Simulation summary

| compound | case | functional | remark | result |
|---|---|---|---|---|
| H-terminated Si(100)-(2×1) with one H per dimer atom | reaction Si-H* + Mn(iPr-amd)2 → Si-Mn(iPr-amd)* + HiPr-amd (ligand exchange on a hydrogen-ended surface; iPr-amd = N,N'-diisopropylacetamidinato), surface supercell of 1.18 nm² | r2SCAN+rVV10 | not checked against measurements; crowded by its periodic images | activation barrier relative to the adsorbed state 0.50 eV; transition-state energy relative to the separated reactants -0.32 eV; reverse activation energy from the adsorbed products 0.81 eV |
| β-Si3N4 (0001) surface with NH2 and NH densities of 6.0 and 6.0 nm⁻², respectively | reaction N-WCl4* + N2H4 → N-WCl3(NHNH2)* + HCl (co-reactant's ligand exchange; following N-H* + WCl5 → N-WCl4* + HCl; the grafted W is bonded to one N of the surface; one surface proton has also moved), surface supercell of 1.50 nm² | ωB97M-V//r2SCAN+rVV10 | r2SCAN+rVV10 missed its lab check on barriers; a lower path may exist | activation barrier relative to the adsorbed state 1.26 eV; transition-state energy relative to the separated reactants 0.17 eV; reverse activation energy from an intermediate 0.93 eV; overall reaction barrier, maximum energy rise from any state to a subsequent state, including product desorption 1.65 eV |
| α-cristobalite SiO2(101) with 4.9 single silanols per nm² | etch step (*NH)SiF2(CH3) + HF(g) → *NH2 + SiF3(CH3)(g) (HF breaking the last Si-N back bond), 1.63 nm² cell | rev-vdW-DF2//r2SCAN+rVV10 | r2SCAN+rVV10 missed its lab check on barriers | activation barrier relative to the adsorbed reactants 0.43 eV; transition-state energy relative to the separated reactants -0.03 eV; reverse activation energy relative to the adsorbed products 0.91 eV; effective barrier (largest energy rise from an earlier to a later state along the pathway, including desorption) 0.43 eV |
| Ta(110) with 0.8 F per nm² on its terrace | etch step *TaO + *F → TaOF(g) (the Ta is an adatom, and takes F from the terrace), 1.23 nm² cell | RPBE//r2SCAN+rVV10 | not checked against measurements; a higher saddle may lie on the way; its electronic state is in doubt | barrier height 0.21 eV |